{"formula": "Ir2MnGa", "sg": "No. 225", "xc": "r²SCAN", "net magnetization [Bohr magnetons per atom]": 0.00}
{"formula": "SrLaMgTaO6", "sg": "No. 4", "xc": "r²SCAN", "net magnetization [Bohr magnetons per atom]": 0.00}